Computed values

(10-10)-oriented CaAg2Ga surface (R-3m, no. 166), 3.9 Å thick film | DFT (r2SCAN) | specific surface energy 0.90 J/m2
Au6Si (P4/mmm), neutral N interstitial, 28-atom cell | DFT (r2SCAN) | maximum atomic displacement in the host lattice 0.532 angstrom
ordered In0.5Ga0.5P0.25As0.75 (P-4m2, no. 115), Be_Ga, 1 in every 8 substituted | hybrid DFT (HSE06) | calculated maximum bandgap in the neighbourhood of the Fermi energy 1.030 eV | calculated E_LUMO − E_HOMO 0.000 eV
Mg2ZnO3 (Cmc21), (110) surface, 9.8 Å film | HLE17 | conduction band minimum below the vacuum level 3.55 eV
tetragonal NaBH4 (P4_2/nmc, no. 137), Ga_B, 1 in every 8 substituted | DFT (r2SCAN) (remark: doubtful) | substitution energy 1.79 eV
(100)-oriented La2SnSe5 surface (Pbam, no. 55), 8.1 Å thick film | MACE-MPA-0 (machine-learned potential) | specific surface energy 0.29 J/m2
cation-ordered rocksalt Li3NbO4, Si_Li, 1 in every 12 substituted | hybrid DFT (HSE06) | length of lattice vector a 8.358 angstrom | average distance from the dopant site to its 6 nearest neighbors 1.894 angstrom | volume change per atom -1.143 %
CaCu4P2 (P42/mnm), (001) surface, 7.5 Å film | DFT (r2SCAN) | mean distance to the closest neighbouring atom 2.363 angstrom | slab thickness d between the centres of the outermost atoms 5.928 angstrom | shortest interatomic contact 2.262 angstrom
Ag2Ga3Al6 (R-3m, no. 166), neutral Ga_Ag, pure-element reservoirs, 44-atom supercell | DFT (PBEsol) | E_form 0.30 eV
Nb4Ni (Fmmm), (010) surface, 8.6 Å film | vdW-DF-cx | mean density of states in a window of roughly ±0.2 eV centred on EF 1.102 states/eV per atom
RbCaH6N3 (C2/c, no. 15), neutral Va_N (4-fold site), 44-atom supercell | hybrid DFT (HSE06) (remark: doubtful) | net magnetic moment of the simulation cell (spin only) 0.250 μB | max. atomic spin moment ms 0.007 μB
(11-20)-oriented Ca2AsI surface (R-3m, no. 166), 6.5 Å thick film | AM05 | ionization energy 3.27 eV